Simulation summary

an excess Fe atom in non-crystalline HfO2 (charge +2, Fermi level at mid-gap, mean over cells' lowest sites) was studied in r²SCAN+rVV10 on r²SCAN geometries (remark: not checked against measurements; a learned potential made the glass; the glass settled further in some cells), where its solution energy relative to bulk Fe equals 0.28 eV and its dissolution energy with respect to a free Fe atom equals -4.61 eV.

Within r²SCAN, an O atom (bonded to 1 In, 1 Ga and 1 Zn; 2.83 Å from the defect) at an O vacancy holding two H (charge +2; as one H on metal and a hydroxyl; the missing O was bonded to 4 Zn; nearest metals Zn at 1.9 Å, Zn at 1.9 Å, Zn at 2.0 Å, Zn at 2.0 Å and Ga at 3.6 Å) in amorphous indium gallium zinc oxide with an atomic ratio of In:Ga:Zn = 5:1:6 (remark: such values missed their lab check; a learned potential made the glass) is found to have an oxygen-17 quadrupolar coupling C_Q of 4.81 MHz and a ηQ of 0.30.

Within ωB97X-D3(BJ), the reactant complex of the gas-phase protolysis Ir(EtCp)(CO)2 + HCl → IrCl(CO)2 + EtCpH (singlet; EtCpH: 1-ethylcyclopentadiene) is found to have an iridium–carbon distance for the bond that the reaction cleaves of 2.24 Å, an iridium-carbon bond order from Mayer analysis for the bond that the reaction breaks of 1.79, a hydrogen–chlorine distance for the bond that the reaction cleaves of 1.31 Å, a hydrogen-chlorine bond order from Mayer analysis for the bond that the reaction breaks of 0.86, an Ir–Cl distance (bond formed in the reaction) of 3.72 Å and a Mayer bond order of the Ir–Cl bond formed in the reaction of 0.05.

the reaction Co(acac)2(g) + 2 SiH4(g) → CoSi2(s) + 6/5 CH2CCCCH2(g) + 4 CO(g) + 43/5 H2(g) (acac: acetylacetonate) was studied in optB88-vdW//rev-vdW-DF2 (remark: this method missed its lab check, putting depositions too far uphill), where its reaction energy (electronic) equals 8.93 eV, its ΔrG at 200 °C, pi = 1 bar for every gas equals 0.34 eV, its ΔrG at 300 °C, pi = 1 bar for every gas equals -1.14 eV and its ΔrG at 400 °C, pi = 1 bar for every gas equals -2.64 eV.

P migration by the interstitial mechanism in rhombohedral LaAlO3 (space group R-3c) (path: the lowest for long-range travel, charge -1) was studied in r²SCAN (remark: rough, as the host's stress is far from linear; depends on the cell's size; a rival form or path lies close; not checked against measurements), where its Em(ΔV/V0 = -1.5%, hydrostatic strain) equals 1.358 eV, its Em(ΔV/V0 = +1.5%, hydrostatic strain) equals 1.132 eV and its lowest migration barrier over all orientations with uniaxial stress along [100] giving -1% strain equals 1.394 eV.

Within r²SCAN+rVV10//rev-vdW-DF2, SiI3N(C(CH3)(NCH3))(CH3)* on NiSi(010), Ni/Si termination, axis setting b < a < c (remark: the same calculation in rev-vdW-DF2 missed its lab check; a lower, chelated state may have been missed) is found to have an adsorbate binding energy (negative = attractive) of -2.28 eV and a formation energy referenced to gas-phase CH4, NH3, SiH4, HI and H2 of 0.06 eV.

Within r²SCAN+rVV10, the band of the O-H stretch of weakly hydrogen-bonded OH bonded to Si (2 modes per cell) at the reacting site after the step O-H* + SiMe3(NMe2) → O-SiMe3* + HNMe2 on α-cristobalite SiO2(101) surface with 4.9 single silanol groups per nm² (1.6 nm² cell) (remark: such values missed their lab check in r2SCAN+rVV10; the product may have lower forms) is found to have an intensity-weighted harmonic frequency ΣI_iω_i/ΣI_i of 3776 cm⁻¹ and a harmonic wavenumber after deuteration (H → D) of 2750 cm⁻¹.

Within PBEsol + Landauer transport, H at the Σ3 (112)[1-10] symmetric tilt grain boundary (coherent twin) in bcc W (interstitial, 2.71 solute atoms per nm²) (remark: the same calculation in r2SCAN missed its lab check on pure metals' clean boundaries; may not be converged) is found to have an added area-specific resistance vs. the undoped boundary of -0.008 fΩ m², a resistance-area product of 0.956 fΩ m², a mean electron reflectivity of 46.8 % and a specific Landauer conductance (per unit area) of 0.4897 ×10¹⁵ S/m².

A C atom (in C2H5; bonded to 3 H and C; one of 3 alike) of reacted AlEt3 (split into Al (on N) and 3 × C2H5 (on Si)) on clean β-Si3N4(0001) slab (coverage 0.67 per nm²) was studied in r²SCAN ΔSCF on r²SCAN+rVV10 geometries (remark: its lab check passed, but had no case like this; the surface is metastable, as it has a lower form; other products may be lower), where its C 1s core-level binding energy (CLBE, from the surface's pre-adsorption vacuum level, aligned to one measured peak) equals 289.77 eV.

Within HSE06 ΔSCF on r²SCAN geometries, an O atom (neighbours Ga at 1.82 Å (which has 4 O), In at 2.07 Å (5 O), In at 2.09 Å (6 O)) in amorphous In-Ga oxide (In:Ga = 1:1) (defect-free, quenched sample 7) (remark: not checked against measurements; a learned potential made the glass) is found to have a ΔBE(O 1s) relative to the O mean in the defect-free film of 0.09 eV.

tetragonal (P42/nmc) ZrO2 with Tb on 18.8% of the cation sites and compensating vacancies on 4.69% of the O sites (stress-free, one quasi-random Zr26Tb6O61 cell) was studied in r²SCAN+rVV10 (remark: nearer to cubic than to tetragonal), where its Tb effective coordination number equals 7.8, its average length of bonds to Tb equals 2.341 Å, its Zr effective coordination number equals 6.7, its average length of bonds to Zr equals 2.157 Å, its O effective coordination number equals 3.5 and its average length of bonds to O equals 2.183 Å.

Within LAK on r²SCAN geometries, a Ga atom (bonded to 4 O; to 5 O without the defect; 2.28 Å from the defect) at an O vacancy (charge +2; the missing O was bonded to 2 Ga and 1 Zn; nearest metals Ga at 2.3 Å, Zn at 2.3 Å, Ga at 2.4 Å, Ga at 3.1 Å and Ga at 3.4 Å) in amorphous Ga-Zn oxide (Ga:Zn = 2:1) (remark: such values missed their lab check; a learned potential made the glass) is found to have a C_Q (e²qQ/h) of ⁷¹Ga of -19.7 MHz.

In2O3 (Ia-3) with Bi on 3.12% of the In sites (9.5×10²⁰ cm⁻³) (periodic array of neutral dopants, site beside 6 O, at the undoped r2SCAN lattice, site symmetry -3, no spin-orbit coupling) was studied in LAK on r²SCAN geometries (remark: not checked against measurements; another form is close in energy, and other methods may prefer it), where its doping-induced shift of the lowest sublevel of the split valence band edge equals -0.044 eV, its weight of the lowest split VBM level in the spectral function equals 48 %, its dopant-induced energy shift of the second-lowest-lying state split from the valence-band edge equals -0.003 eV and its spectral weight carried by the second-lowest component of the split valence band maximum equals 49 %.

Random substitution of aluminum by tin in Al1 Ni1 (space group Pm-3m) (11.8 per 100 lattice sites, or 24% of the Al sites) was studied in PBEsol, where its minimum Sn–Sn nearest-neighbor distance equals 2.93 Å, its closest Sn···Al contact equals 2.83 Å, its closest Sn···Ni contact equals 2.51 Å, its minimum Al–Al nearest-neighbor distance equals 2.77 Å, its closest Al···Ni contact equals 2.37 Å and its minimum Ni–Ni nearest-neighbor distance equals 2.67 Å.

The gallium–gallium complex (Ga_Al–Ga_Al) in α-Al2O3 (charge +1, spin 1/2, about C1 symmetry, nucleus: Ga with 5 O at 1.84 to 2.04 Å, part of the defect, 2.39 Å from the atom with the most spin) was studied in PBEsol on HSE06 geometries, where its CQ(⁶⁹Ga) equals 21.5 MHz and its spin-up minus spin-down electron count in the atom's Voronoi cell equals 0.002 electrons.

the reaction CoCp(CO)2(g) + 9/2 chd(g) → Co(s) + 9/2 C6H6(g) + 5/2 C2H4(g) + 2 CO(g) + 2 H2(g) (chd: 1,3-cyclohexadiene) was studied in rev-vdW-DF2 (remark: this method missed its lab check, putting depositions too far uphill), where its reaction energy (electronic) equals 0.79 eV, its ΔrG at 200 °C, pi = 1 bar for every gas equals -3.38 eV, its ΔrG at 300 °C, pi = 1 bar for every gas equals -4.11 eV and its ΔrG at 400 °C, pi = 1 bar for every gas equals -4.85 eV.

Within PBEsol, Mn on the Al site at the coincidence interface between Al3Sc(111) and Ti-terminated TiN(111) (one solute atom per 0.87 nm², matched at 1:4 surface cells, rotated by 0°, TiN strained by -3.4% and -3.4%) (remark: the same calculation in r2SCAN missed its lab check; an idealized interface, with no sites tried inside the TiN; the conductor would break within itself first) is found to have a free-surface minus interface segregation energy per solute atom (Rice-Wang, negative = embrittling), with the solute on the Al3Sc fracture surface of 0.12 eV.

Within optB88-vdW//rev-vdW-DF2, the reaction Pt(CH3)3(Cp)* → Pt(CH2)(CH3)2(Cp)* + H* on Si-terminated PtSi(011) (axes b < a < c) precovered with 3.8 N(CH3)2 per nm² (1.58 nm² cell) (remark: the same calculation in rev-vdW-DF2 missed its lab check on clean surfaces' barriers; it binds differently on the clean surface) is found to have a ΔETS relative to the clean surface (gas-phase reference for both) of 0.64 eV.

Within r²SCAN+rVV10, Pca2₁ HfO2 with Ba on 6.25% and Mo on 6.25% of the cation sites (stress-free, one quasi-random Hf28Ba2Mo2O64 cell, uniform polarization reversal with oxygen crossing the cation planes, through Pbcm) is found to have a mean anion travel with respect to the cation sublattice of 0.737 Å and an effective charge of an anion over its travel of -2.03 e.

A surface Si atom (bonded to 3 Si, and to Ni of the adsorbate; 1.3 Å below the adsorbate-free surface's top heavy atom; one of 2 alike) beside the adsorbed product of the step Si-H* + NiCp2 → Si-Ni(C5H5)* + CpH on (2×1)-reconstructed Si(100) surface with each dimer atom capped by one H (coverage 0.85 per nm²) was studied in r²SCAN on r²SCAN+rVV10 geometries (remark: the product may have lower forms), where its ground-state QTAIM charge of Si equals 0.08 e, its Bader charge on Si in the core-hole state, including the charge of the hole equals -1.25 e and its peak-to-peak variation of the initial-state silicon 2p3/2 shift among like atoms equals 0.06 eV.

Within PW6B95-D3(BJ)//ωB97X-D3(BJ), the gas-phase reaction Mo(CO)5 + SiF(OH)(OSiH3)2 → MoH(OSiF(OSiH3)2)(CO)5 (second reactant: a molecular model of a silanol beside a fluoride; surface modeled: silica) (remark: not checked against measurements; the path may end in a higher isomer of the product) is found to have a ΔHr(T = 298 K) of -10.7 kJ mol⁻¹.

Within ωB97X-D3(BJ), the reactant complex of the gas-phase reaction MoH2Cp2 + Si(NH2)(OSiH3)3 → MoH(NH2)Cp2 + SiH(OSiH3)3 (singlet; second reactant: a molecular model of an amino group on oxide; surface modeled: silicon oxynitride) is found to have a Si–H distance (bond formed in the reaction) of 2.87 Å and a Mayer bond order of the Si–H bond formed in the reaction of 0.04.

Within binary-encounter-Bethe (BEB) theory on G0W0 levels//ωB97X-D3(BJ), gaseous Ir(NMe2)2 (name: bis(dimethylamido)iridium) (remark: not checked against measurements) is found to have a total electron-impact ionization cross section at the peak of 26.1 Å² and an electron energy E_max at peak ionization cross section of 70 eV.

The scandium–vacancy complex (Sc_Si–V_C) in 4H-SiC (4H polytype, charge 0, spin 1/2, on the hexagonal site of C and the quasi-cubic site of Si, about Cs symmetry, nucleus: Si with 3 C at 1.86 to 1.88 Å, with the most spin) was studied in PBEsol on HSE06 geometries (remark: the isotropic part lacks core polarization), where its ²⁹Si isotropic hf coupling (Axx + Ayy + Azz)/3 equals -177 MHz and its b(²⁹Si) (A∥ = a + 2b) equals -35.7 MHz.

Sn on Hf's site next to interstitial Li in monoclinic HfO2 (space group P21/c) (charge -1, atom: Sn with 7 O at 2.07 to 2.66 Å and 1 Li at 2.65 Å, part of the defect) was studied in r²SCAN ΔSCF (remark: such values missed their lab check, which had only other elements), where its Sn 3d core-level shift with respect to Sn_Hf in the 0 charge state equals -2.15 eV, its initial-state contribution to the Sn 3d core-level shift relative to substitutional Sn on the Hf site in charge state 0 equals -1.97 eV and its final-state screening term in ΔEB(Sn 3d) relative to Sn_Hf(q = 0) equals -0.18 eV.

Within RPBE//rev-vdW-DF2, the reaction CH3CH2OH* + F* → CH3CH2O* + HF* on Rh(111) precovered with 9.9 F per nm² (1.01 nm² cell) (remark: an adsorbed state may be short-lived) is found to have an activation energy of the reverse reaction from the separately adsorbed products of 0.91 eV.

The band of the C-C stretch of CH3 bonded to C (2 modes per cell) at the reacting site after the step ZnEt2 → ZnEt* + Et* on bare Ir(111) (1.0 nm² cell) was studied in PBEsol (remark: such values missed their lab check in r2SCAN+rVV10; the product may have lower forms), where its intensity-weighted harmonic frequency ΣI_iω_i/ΣI_i equals 1012 cm⁻¹.

Within r²SCAN, an O atom (bonded to 2 In and 1 Zn; to 4 In without the defect; 3.01 Å from the defect) at interstitial H (charge -1; as H on metal; nearest metals In at 1.8 Å, In at 1.9 Å, In at 3.0 Å, In at 3.4 Å and Zn at 3.7 Å) in amorphous ternary oxide containing indium and zinc in a mole ratio of 2 to 1 (remark: not checked against measurements; a learned potential made the glass; usually not the lowest form at this charge; includes a lasting rearrangement of the glass; without the cell's charged background, about 0.2 eV higher per unit of positive charge; with the core hole its sign may differ) is found to have an initial-state ΔBE(O 1s) vs. the O mean in the defect-free film of -0.30 eV and an O 1s binding energy shift in the initial-state approximation, relative to the same atom without the defect of -0.39 eV.

Within RPBE//rev-vdW-DF2, the reaction CoCp2* → Co(cyclo[CCHCHCHCH])(Cp)* + H* on Co/Si-terminated CoSi(100) precovered with 10.2 H per nm² (1.56 nm² cell) (remark: includes a transfer of charge that depends on the cell, and is probably overstated) is found to have an activation barrier relative to the adsorbed reactant of 1.03 eV.

a •C≡Si3 center with H added close to the SiO2/4H-SiC{0001} interface of model 4 (0.9 Å into the 4H-SiC from interface 2, the C face, (000-1), of 4H-SiC against SiO2) was studied in HSE06 (remark: one site in one model; shallow levels aren't counted; a lower structure may be missing), where its lowest-energy charge state throughout the 4H-SiC gap equals 0.00 e.

Within r²SCAN+rVV10, the band of the antisymmetric deformation of CH3 bonded to N (mixed with the umbrella of CH3 bonded to N; the higher in wavenumber of 2 such; 2 modes per cell) at the reacting site after the step SiMe3(NMe2) → SiMe3* + NMe2* on clean (-111) surface of ZrO2 in the monoclinic phase (1.3 nm² cell) (remark: not checked against measurements; the product may have lower forms) is found to have an IR intensity per cell with the field normal to the surface of 5.7 km/mol.

aqueous Ga-O scission with H3PO4 as the etching species (Ga(OH)2(H2O)-OGa(OH)2(H2O) cluster for Ga2O3) (3 further explicit waters, etchant at 1 mol/L, a path on which the metal first binds the new group) was studied in LC-ωPBE-D3(BJ)/SMD//B3LYP-D4 (remark: this method missed its lab check; the change with temperature is unreliable; the metal has fewer neighbors than in many solids, so may react far more easily than its film; the metal may hold too few waters; ωB97M-V's barriers on metals are below measured ones; forms with a further bridge, which can be much lower, were left out), where its log10 of the pseudo-first-order Eyring rate constant per bond in s⁻¹ at 80 °C and 1 mol/L etchant equals 9.5 and its log10 of the pseudo-first-order Eyring rate constant per bond in s⁻¹ at 160 °C and 1 mol/L etchant equals 9.3.